Calculations on ZrSi$_2$ (001) [Cmcm] on MoO$_2$ (101) [P4$_2$/mnm] with r2SCAN+rVV10 yield a work of separation of 2.22 J/m² and a shortest distance across of 1.67 Å. With DFT-r2SCAN, we obtain for YSr$_2$O$_3$ (Immm, #71) a magnetic moment of 0.00 μB/atom. With r2SCAN+rVV10, we obtain for K$_2$O (110) [Fm$\bar{3}$m] on CuGaS$_2$ (110) [I$\bar{4}$2d] a work of separation of 1.34 J/m², a shortest distance across of 1.79 Å and an interface dipole of -3.39 eV. Calculations on the Ag$_2$BaGeS$_4$ (001) [I$\bar{4}$2m]/NaF (100) [Fm$\bar{3}$m] heterojunction with r2SCAN+rVV10 with HSE06 band edges yield a valence offset (film less substrate) of 3.28 eV and a conduction offset (film less substrate) of -3.93 eV. Calculations on P42/mnm MoO2(100) on R-3m RbNdSe2(10-14) with r2SCAN+rVV10 with HSE06 band edges (remark: this method failed a lab check: a barrier's change between two metals on one substrate; 4f levels left out) yield an electron barrier of 2.37 eV and a hole barrier of 0.140 eV. Calculations on the RbDyO$_2$ (10$\bar{1}$1) [R$\bar{3}$m]/Ga$_2$Te$_5$ (101) [I4/m] heterojunction with r2SCAN+rVV10 with HSE06 band edges (remark: 4f levels left out) yield a valence offset (film less substrate) of -1.78 eV and a conduction offset (film less substrate) of 1.77 eV. With r2SCAN+rVV10 with HSE06 band edges, we obtain for 1L-BiOI/1L-SnS (remark: this method failed a lab check: barrier for holes) a hole barrier from the lower sheet into the upper of 1.70 eV. Calculations on ML PtS$_2$ contacted by Tl (0001) with r2SCAN+rVV10 yield a unrelaxed work of separation of 0.637 J/m², a spacing of 2.66 Å, a work function of the contact of 3.62 eV and a change of vacuum level on adding the sheet of 1.38 eV. With r2SCAN+rVV10 with HSE06 band edges, we obtain for ML α-In$_2$Se$_3$ (tetrahedral In down) contacted by ZrC (100) (remark: this method failed a lab check: a barrier's change between two contacts, against spectra) an electron barrier of 0.178 eV and a hole barrier of 1.36 eV. With r2SCAN+rVV10, we obtain for TaSe$_3$ (001) [P2$_1$/m] on Lu$_2$O$_3$ (100) [Ia$\bar{3}$] (remark: this method failed a lab check: work of separation) a work of separation of 1.03 J/m². With r2SCAN+rVV10 with HSE06 band edges, we obtain for the RuSb$_2$ (110) [Pnnm]/LaGaO$_3$ (100) [Pnma] heterojunction a valence offset (film less substrate) of 2.91 eV and a conduction offset (film less substrate) of -2.07 eV. With r2SCAN+rVV10, we obtain for ScSe3 (Cmcm) (partner: Ag(001)) a work of adhesion to Ag(001) by r2SCAN+rVV10 of 0.89 J/m², a wetting ratio with Ag(001) by r2SCAN+rVV10 of 0.35 and an energy of the interface with Ag(001) by r2SCAN+rVV10 of 0.58 J/m². Calculations on SrGeTeO$_6$ (11$\bar{2}$0) [P312] covered by Ti$_2$N (210) [P4$_2$/mnm] with r2SCAN+rVV10 with HSE06 band edges (remark: this method failed a lab check: a barrier's change between two metals on one substrate) yield an electron barrier of 1.56 eV and a hole barrier of 3.69 eV. Calculations on NiYCa (Cmcm, #63) with DFT-r2SCAN yield a density of 3.82 g/cm³, an energy above competing phases of 26 meV/atom, a cohesive energy of 3.84 eV/atom and a states at Fermi level of 0.71 per eV per atom. Calculations on In (101)/In$_2$O$_3$ (01$\bar{1}$2) (corundum type) with r2SCAN+rVV10 with HSE06 band edges yield an electron barrier of -0.236 eV. Calculations on ZrTe (11$\bar{2}$0) [P$\bar{6}$m2] on AgInO$_2$ (11$\bar{2}$0) [R$\bar{3}$m] with r2SCAN+rVV10 (remark: this method failed a lab check: work of separation) yield a work of separation of 2.36 J/m².